First-principles data

Q: What does DFT (r2SCAN) give for Ni4Ga3Ge (space group R3, rhombohedral)?
A: The spin polarisation of the current, negative for the minority spin is 0.00 %, the lowest plasma frequency of any direction is 4.09 eV, the highest plasma frequency of any direction is 4.26 eV, the resistivity times mean free path is 17.2 10⁻¹⁶ Ω m², the resistivity times mean free path, along the best axis is 16.5 10⁻¹⁶ Ω m² and the resistivity times mean free path, along the worst axis is 17.6 10⁻¹⁶ Ω m².

Task: estimate the DFT (r2SCAN) result for HfZnAl (space group Imma, orthorhombic).
Answer: spin polarisation of the current, negative for the minority spin 0.00 %, lowest plasma frequency of any direction 2.97 eV, highest plasma frequency of any direction 3.33 eV, resistivity times mean free path 18.8 10⁻¹⁶ Ω m², resistivity times mean free path, along the best axis 16.9 10⁻¹⁶ Ω m² and resistivity times mean free path, along the worst axis 21.7 10⁻¹⁶ Ω m²

Q: What does DFT (r2SCAN) give for DyMnAl (space group Imma)?
A: The spin polarisation of the current, negative for the minority spin is 0.00 %, the lowest plasma frequency of any direction is 3.53 eV, the highest plasma frequency of any direction is 3.89 eV, the resistivity times mean free path is 14.2 10⁻¹⁶ Ω m², the resistivity times mean free path, along the best axis is 13.8 10⁻¹⁶ Ω m² and the resistivity times mean free path, along the worst axis is 14.7 10⁻¹⁶ Ω m².

Task: estimate the DFT (r2SCAN) result for Dy2MnIr3 (space group P63/mmc).
Answer: spin polarisation of the current, negative for the minority spin 0.00 %, lowest plasma frequency of any direction 1.60 eV, highest plasma frequency of any direction 1.73 eV, resistivity times mean free path 31.8 10⁻¹⁶ Ω m², resistivity times mean free path, along the best axis 30.2 10⁻¹⁶ Ω m² and resistivity times mean free path, along the worst axis 35.6 10⁻¹⁶ Ω m²

Task: estimate the DFT (r2SCAN) result for Na2Rh12Si7 (space group P-6).
Answer: spin polarisation of the current, negative for the minority spin 0.00 %, lowest plasma frequency of any direction 1.70 eV, highest plasma frequency of any direction 1.74 eV, resistivity times mean free path 34.3 10⁻¹⁶ Ω m², resistivity times mean free path, along the best axis 33.7 10⁻¹⁶ Ω m² and resistivity times mean free path, along the worst axis 34.6 10⁻¹⁶ Ω m²

Q: What does DFT (r2SCAN) give for La2MgNi9 (space group R3m, rhombohedral)?
A: The spin polarisation of the current, negative for the minority spin is -23 %, the lowest plasma frequency of any direction is 1.92 eV, the highest plasma frequency of any direction is 2.30 eV, the resistivity times mean free path is 21.3 10⁻¹⁶ Ω m², the resistivity times mean free path, along the best axis is 20.0 10⁻¹⁶ Ω m² and the resistivity times mean free path, along the worst axis is 24.6 10⁻¹⁶ Ω m².

Task: estimate the DFT (r2SCAN) result for Cu15Al4Sn (space group P4/m).
Answer: spin polarisation of the current, negative for the minority spin 0.00 %, lowest plasma frequency of any direction 7.16 eV, highest plasma frequency of any direction 7.38 eV, resistivity times mean free path 9.4 10⁻¹⁶ Ω m², resistivity times mean free path, along the best axis 9.2 10⁻¹⁶ Ω m² and resistivity times mean free path, along the worst axis 9.5 10⁻¹⁶ Ω m²

Q: What does DFT (r2SCAN) give for Rh7Sn (space group Fm-3m, cubic)?
A: The spin polarisation of the current, negative for the minority spin is 0.00 %, the lowest plasma frequency of any direction is 6.71 eV, the highest plasma frequency of any direction is 6.71 eV, the resistivity times mean free path is 5.8 10⁻¹⁶ Ω m², the resistivity times mean free path, along the best axis is 5.8 10⁻¹⁶ Ω m² and the resistivity times mean free path, along the worst axis is 5.8 10⁻¹⁶ Ω m².

Q: What does DFT (r2SCAN) give for YCo9Si4 (space group I4/mcm, tetragonal)?
A: The spin polarisation of the current, negative for the minority spin is 99 %, the lowest plasma frequency of any direction is 2.28 eV, the highest plasma frequency of any direction is 2.71 eV, the resistivity times mean free path is 28.3 10⁻¹⁶ Ω m², the resistivity times mean free path, along the best axis is 23.3 10⁻¹⁶ Ω m² and the resistivity times mean free path, along the worst axis is 31.7 10⁻¹⁶ Ω m².

Q: What does DFT (r2SCAN) give for Co4Al3Si (space group Im-3m, cubic)?
A: The spin polarisation of the current, negative for the minority spin is 0.00 %, the lowest plasma frequency of any direction is 4.51 eV, the highest plasma frequency of any direction is 4.51 eV, the resistivity times mean free path is 15.6 10⁻¹⁶ Ω m², the resistivity times mean free path, along the best axis is 15.6 10⁻¹⁶ Ω m² and the resistivity times mean free path, along the worst axis is 15.6 10⁻¹⁶ Ω m².

Task: estimate the DFT (r2SCAN) result for Nb2W3Mo2 (space group I4/mmm, tetragonal).
Answer: spin polarisation of the current, negative for the minority spin 0.00 %, lowest plasma frequency of any direction 6.04 eV, highest plasma frequency of any direction 7.16 eV, resistivity times mean free path 9.2 10⁻¹⁶ Ω m², resistivity times mean free path, along the best axis 8.4 10⁻¹⁶ Ω m² and resistivity times mean free path, along the worst axis 11.2 10⁻¹⁶ Ω m²

Task: estimate the DFT (r2SCAN) result for Mn2Ni (space group Pnma, orthorhombic).
Answer: spin polarisation of the current, negative for the minority spin 0.00 %, lowest plasma frequency of any direction 1.53 eV, highest plasma frequency of any direction 1.76 eV, resistivity times mean free path 39.4 10⁻¹⁶ Ω m², resistivity times mean free path, along the best axis 33.4 10⁻¹⁶ Ω m² and resistivity times mean free path, along the worst axis 43.3 10⁻¹⁶ Ω m²